Task: estimate the ωB97X-D3(BJ) result for gaseous dmap⁻ (singlet, anion of: 1-dimethylamino-2-propoxyl radical).
Answer: shortest C-H bond length 1.103 Å, longest C-H bond length 1.135 Å, C-C bond length 1.558 Å, C-O bond length 1.350 Å, shortest C-N bond length 1.444 Å and longest C-N bond length 1.465 Å